| Compound | Space group | System | Functional | Remark | Result |
|---|---|---|---|---|---|
| Sn₄SSeTe₆ | Pm, No. 6 | on the lattice of Mo4SSeTe6 | r2SCAN+rVV10 | - | DOS within ~0.4 eV of E_F 0.503 states/eV per atom |
| CoWP | Pnma, No. 62 | +1.2% shear strain between [010] and [001] | PBEsol | - | DOS within ~0.4 eV of E_F 0.619 states/eV per atom; E_strained − E_unstrained 0.672 meV per atom; shear stress 1.504 GPa |
| Si₈C₃Ge₅ | Cm, No. 8 | +2.4% biaxial strain in the (001) plane | PBEsol | - | DOS within ~0.4 eV of E_F 0.143 states/eV per atom; direction-averaged in-plane stress σ_ip (positive for tension) 3.334 GPa |
| ScB₂P₃ | Cmcm, No. 63 | - | rev-vdW-DF2 | doubtful | DOS within ~0.4 eV of E_F 0.442 states/eV per atom |
| IrCo | R3̄m, No. 166 | - | PBE | - | DOS within ~0.4 eV of E_F 1.264 states/eV per atom; largest atomic spin magnetic moment 1.487 μ_B |
| IrNi₃Si₈ | P4/mmm, No. 123 | - | WC | - | DOS within ~0.4 eV of E_F 0.218 states/eV per atom |
| TiNb₆N₇ | R3̄m, No. 166 | - | LAK | - | DOS within ~0.4 eV of E_F 0.500 states/eV per atom |
| W₃VSe₂Te₆ | Pm, No. 6 | - | PBE+D3(BJ) | - | DOS within ~0.4 eV of E_F 0.357 states/eV per atom |
| V₂WMoTe₈ | P3m1, No. 156 | -1% biaxial strain in the (0001) plane | rev-vdW-DF2 | - | DOS within ~0.4 eV of E_F 0.377 states/eV per atom; spin polarisation in the vicinity of the Fermi level -17.90 %; largest atomic spin magnetic moment 0.835 μ_B; E_strained − E_unstrained 2.179 meV per atom; direction-averaged in-plane stress σ_ip (positive for tension) -1.342 GPa |
| InB₂N₂Sb | Cm, No. 8 | - | SCAN | - | DOS within ~0.4 eV of E_F 0.125 states/eV per atom |
| FeNi2O4 | Fd-3m | +1% biaxial strain in the (001) plane | PBEsol | doubtful | DOS within ~0.4 eV of E_F 0.765 states/eV per atom; E_strained − E_unstrained 0.559 meV per atom; direction-averaged in-plane stress σ_ip (positive for tension) 1.138 GPa |
| indium (In) | C2/m, No. 12 | - | LDA (VWN) | - | DOS within ~0.4 eV of E_F 0.496 states/eV per atom |